DFT results

transition-state theory on r2SCAN+rVV10 gives the reaction HfCp(OMe)3 → C8H13HfO3* + H* (by C-H scission; HfCp(OMe)3 = (cyclopentadienyl)trimethoxohafnium) at a full inhibitor layer of acetylacetone (enol) (bound by Hacac → C5H7O2* + ½ H2; 2.7 per nm²) on clean W(110) (1.48 nm² slab cell, gas phase at 10 Pa) (remark: not checked against measurements; assumes that the H is carried off; with estimated vibrations) a common logarithm of the net per-site reaction rate in s⁻¹ at 150 °C, competition from other reactions ignored of -13.7, a common logarithm of the net per-site reaction rate in s⁻¹ at 250 °C, competition from other reactions ignored of -12.5 and a common logarithm of the net per-site reaction rate in s⁻¹ at 350 °C, competition from other reactions ignored of -11.7.